polar o-Hf0.5Zr0.5O2 with 6.25% of the cations replaced by Ga and 1.56% of the O sites left vacant as compensation, (111) film at 0% biaxial strain, one quasi-random Hf15Zr15Ga2O63 cell; r²SCAN+rVV10; effective coordination number of Ga 5.0; mean bond length of Ga 1.963 Å; effective coordination number of Hf 6.7; mean bond length of Hf 2.127 Å; effective coordination number of Zr 6.5; mean bond length of Zr 2.135 Å
Ga/Ta co-substituted anatase TiO2 with 1 Ga and 1 Ta on the Ti sublattice per 16 f.u., lowest arrangement found, stress-free, space group Pmm2; r²SCAN+rVV10 (remark: not checked against measurements); effective coordination number of Ga 5.9; largest displacement of Ga from its ideal site 0.00 Å; mean bond length of Ta 1.967 Å; shortest bond of Ta 1.939 Å; effective coordination number of Ta 5.9; largest displacement of Ta from its ideal site 0.00 Å
Gd-substituted GaN in the layered hexagonal phase, kept flat, with Gd at 16.7% cation-site occupancy, clamped to the wurtzite phase's (0001) plane at +1% biaxial strain, one quasi-random Ga40Gd8N48 cell; r²SCAN+rVV10; effective coordination number of Ga 3.2; mean bond length of Ga 1.887 Å; effective coordination number of Gd 4.2; mean bond length of Gd 2.232 Å; effective coordination number of N 2.9; mean bond length of N 1.901 Å
Sc-substituted GaN in the layered hexagonal phase, kept flat, with Sc at 8.33% cation-site occupancy, clamped to the wurtzite phase's (0001) plane at +2% biaxial strain, one quasi-random Ga44Sc4N48 cell; r²SCAN+rVV10; effective coordination number of Ga 3.2; mean bond length of Ga 1.890 Å; effective coordination number of Sc 4.3; mean bond length of Sc 2.071 Å; effective coordination number of N 3.2; mean bond length of N 1.900 Å
lanthanum-doped zinc blende GaN, 33.3 at.% on the cation sublattice, stress-free, one quasi-random Ga32La16N48 cell; r²SCAN+rVV10; effective coordination number of Ga 3.9; mean bond length of Ga 1.978 Å; effective coordination number of La 4.0; mean bond length of La 2.375 Å; effective coordination number of N 3.2; mean bond length of N 2.016 Å
wurtzite GaN with Zn on 16.7% of the cation sites and Hf on 16.7% of the cation sites, (0001) film at +2% biaxial strain, one quasi-random Ga32Zn8Hf8N48 cell; r²SCAN+rVV10; effective coordination number of Ga 3.9; mean bond length of Ga 1.967 Å; effective coordination number of Zn 3.9; mean bond length of Zn 2.054 Å; effective coordination number of Hf 4.0; mean bond length of Hf 2.060 Å
gallium-doped zinc blende Al0.83Sc0.17N, 33.3 at.% on the cation sublattice, stress-free, one quasi-random Al24Ga16Sc8N48 cell; r²SCAN+rVV10; effective coordination number of Ga 4.0; mean bond length of Ga 1.954 Å; effective coordination number of Sc 4.0; mean bond length of Sc 2.062 Å; effective coordination number of Al 4.0; mean bond length of Al 1.901 Å
wurtzite GaN with 8.33% Zn and 8.33% Si on the cation sublattice, (0001) film at +2% biaxial strain, one quasi-random Ga40Zn4Si4N48 cell; r²SCAN+rVV10; effective coordination number of Ga 3.9; mean bond length of Ga 1.957 Å; effective coordination number of Zn 4.0; mean bond length of Zn 2.033 Å; effective coordination number of Si 3.9; mean bond length of Si 1.797 Å
Lu-substituted GaN in the layered hexagonal phase, kept flat, with Lu at 8.33% cation-site occupancy, clamped to the wurtzite phase's (0001) plane at -1% biaxial strain, one quasi-random Ga44Lu4N48 cell; r²SCAN+rVV10; effective coordination number of Ga 3.1; mean bond length of Ga 1.835 Å; effective coordination number of Lu 4.3; mean bond length of Lu 2.128 Å; effective coordination number of N 3.0; mean bond length of N 1.841 Å
rs-GaN with 4.17 cation% Sb, stress-free, one quasi-random Ga46Sb2N48 cell; r²SCAN+rVV10 (remark: an electronic state is unsure); effective coordination number of Ga 5.9; mean bond length of Ga 2.118 Å; effective coordination number of Sb 6.0; mean bond length of Sb 2.225 Å; effective coordination number of N 5.9; mean bond length of N 2.122 Å
rock salt GaN with Zn on 4.17% of the cation sites and O on 4.17% of the anion sites, stress-free, one quasi-random Ga46Zn2N46O2 cell; r²SCAN+rVV10; effective coordination number of Ga 6.0; mean bond length of Ga 2.103 Å; effective coordination number of Zn 6.0; mean bond length of Zn 2.169 Å; effective coordination number of N 6.0; mean bond length of N 2.103 Å
wurtzite AlN with Ga on 83.3% of the cation sites, stress-free, one quasi-random Ga40Al8N48 cell; r²SCAN+rVV10; effective coordination number of Ga 4.0; mean bond length of Ga 1.943 Å; effective coordination number of Al 4.0; mean bond length of Al 1.894 Å; effective coordination number of N 4.0; mean bond length of N 1.934 Å
wurtzite GaN with 12.5% Mg and 12.5% Si on the cation sublattice, stress-free, one quasi-random Ga36Mg6Si6N48 cell; r²SCAN+rVV10; effective coordination number of Ga 3.9; mean bond length of Ga 1.939 Å; effective coordination number of Si 3.9; mean bond length of Si 1.777 Å; effective coordination number of Mg 3.9; mean bond length of Mg 2.030 Å
antipolar orthorhombic (Pbca) Hf0.5Zr0.5O2 with Ga on 12.5% of the cation sites and Nb on 12.5% of the cation sites, stress-free, one quasi-random Hf12Zr12Ga4Nb4O64 cell; r²SCAN+rVV10; effective coordination number of Ga 5.6; mean bond length of Ga 2.035 Å; effective coordination number of Hf 6.8; mean bond length of Hf 2.129 Å; effective coordination number of Zr 6.8; mean bond length of Zr 2.139 Å
ZB GaN containing 4.17% lithium and 8.33% zirconium (cation basis), stress-free, one quasi-random Ga42Zr4Li2N48 cell; r²SCAN+rVV10; effective coordination number of Ga 3.9; mean bond length of Ga 1.948 Å; effective coordination number of Li 3.9; mean bond length of Li 2.044 Å; effective coordination number of Zr 4.0; mean bond length of Zr 2.055 Å
polar orthorhombic (Pca21) ZrO2 with Ga on 12.5% of the cation sites and compensating vacancies on 3.12% of the O sites, stress-free, one quasi-random Zr28Ga4O62 cell; r²SCAN+rVV10 (remark: the polar phase is strongly distorted); effective coordination number of Ga 5.1; mean bond length of Ga 1.956 Å; effective coordination number of Zr 6.3; mean bond length of Zr 2.129 Å; effective coordination number of O 3.2; mean bond length of O 2.105 Å